Simulation summary

splitting of Si(CH₃)₂* into co-products SiCH₃* and CH₃* on the (110) face of molybdenum / harmonic transition-state theory on rev-vdW-DF2 (remark: this method missed its lab check on barriers) / decadic logarithm of the forward rate coefficient in s⁻¹ at 200 °C: 10.5 / decadic logarithm of the forward rate coefficient in s⁻¹ at 300 °C: 10.9 / decadic logarithm of the forward rate coefficient in s⁻¹ at 400 °C: 11.2 / log10(k_rev/s⁻¹) at 300 °C, per site at unit coverages: 2.7
dissociation of adsorbed CHC into C2* and H* on Si-terminated t-MoSi₂(112) (tetragonal) / harmonic transition-state theory on RPBE//rev-vdW-DF2 / decadic logarithm of the forward rate coefficient in s⁻¹ at 200 °C: -7.5 / decadic logarithm of the forward rate coefficient in s⁻¹ at 300 °C: -3.8 / decadic logarithm of the forward rate coefficient in s⁻¹ at 400 °C: -1.2 / log10(k_rev/s⁻¹) at 300 °C, per site at unit coverages: 3.8
the reaction CH3C(CH)C(CH2)CH3* + O* → CH3C(C)C(CH2)CH3* + OH* on Ru(0001) / harmonic transition-state theory on rev-vdW-DF2 (remark: this method missed its lab check on barriers) / log10 of the forward rate coefficient in s⁻¹ per surface site at 200 °C, for unit coverages of the reactants: -1.0 / log10 of the forward rate coefficient in s⁻¹ per surface site at 300 °C, for unit coverages of the reactants: 1.5 / log10 of the forward rate coefficient in s⁻¹ per surface site at 400 °C, for unit coverages of the reactants: 3.3 / log10(k_rev/s⁻¹) at 300 °C, per site at unit coverages: 4.7
Ir(acac)3* → Ir(CH₃C(O)CC(CH₃)O)(acac)2* + H* on Ir(211), acac: acetylacetonate / harmonic transition-state theory on optB88-vdW//rev-vdW-DF2 (remark: the same calculation in rev-vdW-DF2 missed its lab check on barriers) / decadic logarithm of the forward rate coefficient in s⁻¹ at 200 °C: 5.5 / decadic logarithm of the forward rate coefficient in s⁻¹ at 300 °C: 6.7 / decadic logarithm of the forward rate coefficient in s⁻¹ at 400 °C: 7.4 / log10(k_rev/s⁻¹) at 300 °C, per site at unit coverages: -7.3 / reactive sticking coefficient at 300 °C (log10): 0.0
reaction W(N(CH3)2)2* → W(CH3NCH2)(N(CH3)2)* + H* on Si-terminated tetragonal WSi2(112) / harmonic transition-state theory on RPBE//rev-vdW-DF2 / decadic logarithm of the forward rate coefficient in s⁻¹ at 200 °C: 6.8 / decadic logarithm of the forward rate coefficient in s⁻¹ at 300 °C: 8.0 / decadic logarithm of the forward rate coefficient in s⁻¹ at 400 °C: 8.9 / log10(k_rev/s⁻¹) at 300 °C, per site at unit coverages: 3.3
the reaction SiHCl3* → SiHCl2* + Cl* on Rh(111) / harmonic transition-state theory on rev-vdW-DF2 (remark: this method missed its lab check on barriers; it probably has a faster way to split) / decadic logarithm of the forward rate coefficient in s⁻¹ at 200 °C: 9.1 / decadic logarithm of the forward rate coefficient in s⁻¹ at 300 °C: 9.6 / decadic logarithm of the forward rate coefficient in s⁻¹ at 400 °C: 10.0 / log10(k_rev/s⁻¹) at 300 °C, per site at unit coverages: -4.7 / reactive sticking coefficient at 300 °C (log10): -1.8
O loss from HCHO* to give CH₂* and O* on the Si-terminated (111) facet of CoSi₂ already carrying 16.1 Si adatoms per nm², supercell area of 1.12 nm² / harmonic transition-state theory on rev-vdW-DF2 (remark: this method missed its lab check on clean surfaces' barriers) / decadic logarithm of the forward rate coefficient in s⁻¹ at 200 °C: 1.2 / decadic logarithm of the forward rate coefficient in s⁻¹ at 300 °C: 3.4 / decadic logarithm of the forward rate coefficient in s⁻¹ at 400 °C: 5.0 / log10(k_rev/s⁻¹) at 300 °C, per site at unit coverages: 5.5 / reactive sticking coefficient at 300 °C (log10): -1.6
Me-amd* + SiH₃* formation from SiH₃N(C(CH₃)(NCH₃))(CH₃)* on (111)-oriented, Ni/Si-terminated NiSi, Me-amd: N,N'-dimethylacetamidinate / harmonic transition-state theory on rev-vdW-DF2 (remark: this method missed its lab check on barriers; it probably has a faster way to split) / decadic logarithm of the forward rate coefficient in s⁻¹ at 200 °C: 6.1 / decadic logarithm of the forward rate coefficient in s⁻¹ at 300 °C: 7.3 / decadic logarithm of the forward rate coefficient in s⁻¹ at 400 °C: 8.2 / log10(k_rev/s⁻¹) at 300 °C, per site at unit coverages: 1.6 / reactive sticking coefficient at 300 °C (log10): 0.0
BHCl₂* → BHCl* + Cl* on Ni(111) / harmonic transition-state theory on r²SCAN+rVV10//rev-vdW-DF2 (remark: the same calculation in rev-vdW-DF2 missed its lab check on barriers) / decadic logarithm of the forward rate coefficient in s⁻¹ at 200 °C: 11.8 / decadic logarithm of the forward rate coefficient in s⁻¹ at 300 °C: 12.0 / decadic logarithm of the forward rate coefficient in s⁻¹ at 400 °C: 12.1 / log10(k_rev/s⁻¹) at 300 °C, per site at unit coverages: 6.1 / reactive sticking coefficient at 300 °C (log10): 0.0
surface reaction Al(CH₃)₂ClF* → Al(CH₃)₂F* + Cl* on the Al-terminated γ-TiAl(110) surface / harmonic transition-state theory on optB88-vdW//rev-vdW-DF2 (remark: the same calculation in rev-vdW-DF2 missed its lab check on barriers) / decadic logarithm of the forward rate coefficient in s⁻¹ at 200 °C: 7.0 / decadic logarithm of the forward rate coefficient in s⁻¹ at 300 °C: 7.9 / decadic logarithm of the forward rate coefficient in s⁻¹ at 400 °C: 8.6 / log10(k_rev/s⁻¹) at 300 °C, per site at unit coverages: 11.4
Co(C₂H₄)(ads) → Co(ads) + C₂H₄(ads) on Co(0001) / harmonic transition-state theory on rev-vdW-DF2 (remark: this method missed its lab check on barriers; the saddle has no imaginary mode on a rigid slab) / decadic logarithm of the forward rate coefficient in s⁻¹ at 200 °C: 9.0 / decadic logarithm of the forward rate coefficient in s⁻¹ at 300 °C: 9.4 / decadic logarithm of the forward rate coefficient in s⁻¹ at 400 °C: 9.7 / log10(k_rev/s⁻¹) at 300 °C, per site at unit coverages: 10.6
Ta(CH₃O)₃(NH₂)* isomerization to Ta(CH₃OH)(CH₃O)₂(NH)* on ε-TaN(10-11) (N termination) / harmonic transition-state theory on optB88-vdW//rev-vdW-DF2 (remark: the same calculation in rev-vdW-DF2 missed its lab check on barriers) / decadic logarithm of the forward rate coefficient in s⁻¹ at 200 °C: 1.6 / decadic logarithm of the forward rate coefficient in s⁻¹ at 300 °C: 3.7 / decadic logarithm of the forward rate coefficient in s⁻¹ at 400 °C: 5.2 / log₁₀ of the backward rate constant k_b (s⁻¹) at 300 °C: 10.1
surface reaction SiHF₂_ads → SiHF_ads + F_ads on C54-type TiSi₂(131) terminated by both Si and Ti atoms (axis convention a < b < c) / harmonic transition-state theory on r²SCAN+rVV10//rev-vdW-DF2 (remark: the same calculation in rev-vdW-DF2 missed its lab check on barriers) / decadic logarithm of the forward rate coefficient in s⁻¹ at 200 °C: 10.9 / decadic logarithm of the forward rate coefficient in s⁻¹ at 300 °C: 11.3 / decadic logarithm of the forward rate coefficient in s⁻¹ at 400 °C: 11.5 / log10(k_rev/s⁻¹) at 300 °C, per site at unit coverages: 7.7
reaction MoCpN* → MoN* + (Cp)* on Mo/N-terminated β-Mo2N(001) / harmonic transition-state theory on optB88-vdW//rev-vdW-DF2 (remark: the same calculation in rev-vdW-DF2 missed its lab check on barriers; DFT didn't follow the whole path) / decadic logarithm of the forward rate coefficient in s⁻¹ at 200 °C: 3.5 / decadic logarithm of the forward rate coefficient in s⁻¹ at 300 °C: 5.0 / decadic logarithm of the forward rate coefficient in s⁻¹ at 400 °C: 6.1 / log10(k_rev/s⁻¹) at 300 °C, per site at unit coverages: 10.7
surface step WCl₅* + H* → WCl₄* + HCl* on the (110) face of tungsten / harmonic transition-state theory on RPBE//rev-vdW-DF2 (remark: the barrier may be far too high, as the path may not begin at the reactant's lowest pose; only an estimate, as no saddle converged) / log10 of the forward rate coefficient in s⁻¹ per surface site at 200 °C, for unit coverages of the reactants: -8.7 / log10 of the forward rate coefficient in s⁻¹ per surface site at 300 °C, for unit coverages of the reactants: -4.4 / log10 of the forward rate coefficient in s⁻¹ per surface site at 400 °C, for unit coverages of the reactants: -1.4 / log10(k_rev/s⁻¹) at 300 °C, per site at unit coverages: 6.9